DFT results

When HgBeTe2 (space group Pna21, orthorhombic) is calculated with r²SCAN+rVV10 and r²SCAN, the position of the strongest Raman peak is 133 cm^-1, the area percentage of the strongest Raman peak is 21, the Raman scattering efficiency of the most intense mode is 3100 ×10⁻⁹ per cm per sr, the Raman scattering efficiency dS/dΩ summed over all modes is 14000 ×10⁻⁹ per cm per sr and the average electronic dielectric constant is 9.19.

We ran r²SCAN+rVV10 on InSe3 (space group P1, triclinic) (calculated at 600 K) and found that its 100 × F_cubic/F_harmonic at classical thermal displacements is 28, its percentage share of four-phonon interactions in the scattering of heat-conducting phonons is 16 and its percentage contribution of tunneling to thermal conductivity is 14.

We ran HSE on Al2GeTe4 (space group I-4, tetragonal) and found that its electronic contribution to the dielectric constant is 8.82, its index of refraction is 2.97, its birefringence is 0.262, its sub-bandgap reflectance is 0.246 and its electronic part of the polarisability (αel) is 40.2 Å³ per formula unit.

When BaSrMgSb2 (space group Cmc21, orthorhombic) (calculated at 600 K) is calculated with r²SCAN+rVV10, the a-axis lattice thermal conductivity is 1.3 W/(m K), the κL along b is 0.77 W/(m K) and the lattice thermal conductivity along the c axis is 0.88 W/(m K).

When Sr2CuFeO3S (space group P4/nmm, tetragonal) is calculated with r²SCAN, the Sr root mean square displacement (1D RMSD) at 298 K is 0.079 Å, the Cu root mean square displacement (1D RMSD) at 298 K is 0.131 Å, the Fe root mean square displacement (1D RMSD) at 298 K is 0.067 Å, the O root mean square displacement (1D RMSD) at 298 K is 0.089 Å and the S root mean square displacement (1D RMSD) at 298 K is 0.088 Å.

When the Mg 2p core level of Ca3MgO4 (space group Pmmm, orthorhombic) (reference: magnesium, in space group 194) is calculated with r²SCAN, the binding energy below the valence band edge is 48.82 eV, the core-level shift is -0.68 eV, the initial-state shift is -2.88 eV and the core-level shift due to final-state effects is 2.20 eV.

When Ag2HgSnS4 (space group Pmn21) is calculated with r²SCAN with spin–orbit coupling (remark: The undoped crystal's own electrons and holes change the coefficient by 10 μV/K or more up to 10¹⁹ per cm³ at 600 K and up to 10¹⁹ at 900 K, and the second set's often at heavier doping and lower temperature too. Those values, of which some even have their sign reversed, hang on the gap, and on giving electrons and holes the same relaxation time. r2SCAN usually makes a gap too narrow. HSE06 gives these bands a gap of 1.04 eV), the intrinsic c-axis conductivity normalised by the relaxation time τ at 300 K is 0.00089 ×10¹⁸ per Ω m s, the intrinsic c-axis conductivity normalised by the relaxation time τ at 600 K is 0.098 ×10¹⁸ per Ω m s and the intrinsic c-axis conductivity normalised by the relaxation time τ at 900 K is 0.59 ×10¹⁸ per Ω m s.

When HfTa(PO4)3 (space group R3c, rhombohedral) is calculated with r²SCAN, the electron Fröhlich coupling constant is 5.37, the polaron binding energy for electrons is 477 meV, the αh is 9.93 and the average LO phonon energy is 82 meV.